C (Fd-3m), B_C-Al_C complex, charge +1, spin 1/2, about Cs symmetry, nucleus: B with 3 C at 1.53 Å and 1 Al at 1.92 Å, part of the defect, 3.13 Å from the atom with the most spin | DFT-HSE06 (remark: probably depends on the cell's size; in a test radical the isotropic part was over 25% off the all-electron value) | isotropic ¹¹B hyperfine coupling constant: -4.27 MHz | dipolar hyperfine coupling T of ¹¹B (A∥ = a_iso + 2T): 0.84 MHz
α-quartz SiO2 (P3221), F_O-C_Si complex, total spin moment of 0 μB in the +1 charge state and 1 μB in the 0 charge state, with a metastable structure in the +1 charge state | DFT-r2SCAN (remark: it has rearranged away from the named sites; the carrier changes its orbital on the way; such barriers missed their lab check, and real ones can be far lower) | electron capture barrier from Marcus theory (initial charge state +1): 0.01 eV | classical hole capture barrier at charge 0 from the configuration coordinate diagram: 0.32 eV | Marcus hole-capture barrier, q = 0: 0.37 eV
NH2/NH-terminated amorphous Si3N4 (4.3 NH2/nm², 4.3 NH/nm²), band of the rock of CH3 bonded to N (the 3rd highest in wavenumber of 4 such; 3 modes per cell) at the reacting site after the step N-H* + Hf(NMe2)4 → N-Hf(NMe2)3* + HNMe2, 1.2 nm² surface cell | DFT-PBEsol (remark: not checked against measurements; one small patch, and a learned potential made the glass; the product may have lower forms; rough, from few k-points) | infrared intensity per cell, sum of the two in-plane polarizations: 21 km/mol
hydroxylated h-La2O3(0001) with 10.0 OH nm⁻², C atom (in C6H19N3OTa; bonded to 3 H and N; one of 6 alike) of the adsorbed product of the step O-Ta(NMe2)4* + H2O → O-Ta(NMe2)3(OH)* + HNMe2 (earlier: Ta(NMe2)5 binds at O-H and loses NMe2 as HNMe2), adsorbate coverage of 0.83 per nm² | r2SCAN ΔSCF on r2SCAN+rVV10 geometries (remark: not checked against measurements; one of several forms of this termination; the surface is metastable, as it has a lower form; the product may have lower forms) | initial-state part of the C 1s shift (relative to C bonded to 3 H and N in gaseous Ta(NMe2)5): -0.72 eV